Calculated properties

| compound | space group | case | theory | remark | surface energy σ [J/m²] |
|---|---|---|---|---|---|
| WRu3 | I4/mmm | (100) surface, 7.6 Å film | PBEsol | - | 3.5 |
| L12 Pt3Al (311) | - | 7.0 Å thick film | MACE-MPA-0 (machine-learned potential) | - | 1.9 |
| HfAu2Al | P63/mmc | (10-10) surface, 3.8 Å film | MACE-MPA-0 (machine-learned potential) | - | 1.5 |
| ZrTa2WC4 (100) | I-4m2 | 4.5 Å thick film | PET-MAD-S 1.6 (machine-learned potential) | - | 1.5 |
| Sc2AsTe (11-20) | R-3m | 13.8 Å thick film | r²SCAN | - | 1.1 |
| ordered Mg0.5Cd0.5O (010) | Pmmn | 6.7 Å thick film | MACE-MPA-0 (machine-learned potential) | - | 0.6 |
| TaAuAg | P4/nmm | (110) surface, 4.0 Å film | HISS | doubtful: it includes the strain energy of another functional's geometry | 1.7 |
| Sc4IrBi2 | I4/mcm | (101) surface, 12.3 Å film | HSE06 | doubtful: it includes the strain energy of another functional's geometry | 1.2 |
| FeCo2 | C2/m | (110) surface, 13.6 Å film | HSEsol | doubtful: it includes the strain energy of another functional's geometry | 2.8 |
| BaPt4Al4 (100) | I4/m | 8.7 Å thick film | r2SCAN+SOC | - | 1.3 |
| IrPdSi2 (010) | Pmc21 | 12.1 Å thick film | BEEF-vdW | doubtful: it includes the strain energy of another functional's geometry | 1.8 |
| CoCrO4 (cobalt chromate) | Cmcm | (110) slab, 4.5 Å thick film | r²SCAN | - | 0.6 |
| ScTi4Rh5 (110) | P4/mmm | 8.4 Å thick film | PBEsol | - | 2.0 |
| Sc2TiRu3Si3 | Amm2 | (010) surface, 11.6 Å film | MACE-MPA-0 (machine-learned potential) | - | 2.1 |
| TaNb2Al9 (100) | C2/m | 8.6 Å thick film | LDA | doubtful: it includes the strain energy of another functional's geometry | 2.6 |
| Zr2GaN (11-20) | R3m | 6.4 Å thick film | LDA | doubtful: it includes the strain energy of another functional's geometry | 2.0 |
| YAlN2 (010) | Pna21 | 3.5 Å thick film | LDA | doubtful: it includes the strain energy of another functional's geometry | 1.5 |
| V2GaC | R3m | (11-20) surface, 5.8 Å film | r²SCAN | doubtful: it includes the strain energy of another functional's geometry | 2.7 |
| Hf8Al (101) | I4/mmm | 7.8 Å thick film | MACE-MPA-0 (machine-learned potential) | - | 1.9 |
| LaScNi2Ga2 | P-3m1 | (11-20) surface, 8.5 Å film | LDA | doubtful: it includes the strain energy of another functional's geometry | 1.6 |
| Al5P3As2 | C2 | (100) surface, 17.6 Å film | HSE06 | doubtful: it includes the strain energy of another functional's geometry | 1.6 |
| Ba3Ni2O6 | I4/mmm | (101) surface, 7.6 Å film | HSE06 | doubtful: it includes the strain energy of another functional's geometry | 0.5 |
| L21 TaNi2Ga (110) | - | 8.4 Å thick film | r2SCAN+rVV10 | - | 2.4 |
| CoPdSn2 (10-10) | P-3m1 | 6.8 Å thick film | PET-OMat-S (machine-learned potential) | - | 0.9 |
| Mg2Pt (101) | I4/mcm | 6.3 Å thick film | r²SCAN | - | 1.2 |
| La3Pd2Ag (11-20) | R-3c | 3.8 Å thick film | PBEsol | doubtful: the cell's symmetry or starting geometry may have kept it from a lower structure | 0.9 |
| Zr2Si | P-62m | (10-10) surface, 19.0 Å film | AM05 | doubtful: it includes the strain energy of another functional's geometry | 2.2 |
| Pt2Cu5Ge (100) | Pbam | 7.9 Å thick film | PBEsol | - | 1.8 |
| CaPtH4 (110) | Immm | 12.0 Å thick film | LDA | doubtful: it includes the strain energy of another functional's geometry | 0.5 |
| Ba2MgF6 (10-10) | P-3m1 | 14.9 Å thick film | optB88-vdW | doubtful: it includes the strain energy of another functional's geometry | 0.9 |
| Ca2MgAg3 | P-3m1 | (10-10) surface, 8.7 Å film | PBEsol | - | 0.8 |
| Mo2Cr (0001) | P-3m1 | 13.2 Å thick film | LDA | doubtful: it includes the strain energy of another functional's geometry | 3.4 |